{"compound": "hydroxylated m-HfO2(-111) slab with 2.3 singly coordinated and 2.3 bridge-bonded OH groups per nm² of surface", "system": "Hf atom (in Br2Hf; bonded to 2 Br, and to 3 O of the surface) of the adsorbed product of the step O-H* + O-HfBr3* → (O)2HfBr2* + HBr (earlier: HfBr4 binds at O-H and loses Br as HBr), coverage = 0.76/nm2", "method": "PBEsol ΔSCF on r2SCAN+rVV10 geometries", "remark": "its lab check passed, but had no case like this; its calibration, in a metal, may not carry over; the product may have lower forms; less sure for a transition metal in a compound", "core-level Hf 4f7/2 binding energy (from the vacuum level of the adsorbate-free surface, calibrated to one measured line) [eV]": 20.89}